At the PBE0-D3(BJ)//ωB97X-D3(BJ) level, bond scission in a free NbF5(PH3) molecule to form NbF5 and PH3 (remark: not checked against measurements) shows a bond dissociation energy D_0 of 0.49 eV. According to r²SCAN+rVV10, an unsupported (101) nanosheet comprising 8 cationic layers of orthorhombic Pca21-HfO2 (polar c axis, -3% in-plane biaxial strain, 1 OH⁻ on the P+ face and 1 H⁺ on the P− face per 34 Å²) (remark: not checked against measurements) has an average metal–oxygen bond distance for O bonded to 2 cations at the negatively poled surface of 1.96 Å, an average Bader charge of 2-fold cation-coordinated oxygen at the negatively polarized surface of -1.25 e, an average metal–oxygen bond distance for O bonded to 3 cations at the negatively poled surface of 2.11 Å, an average Bader charge of 3-fold cation-coordinated oxygen at the negatively polarized surface of -1.31 e, a ⟨d(M–OH)⟩ for μ_2-OH on the P− face of 2.19 Å and a mean Bader charge of μ_2-OH on the face at the negative end of the polarization of -0.69 e.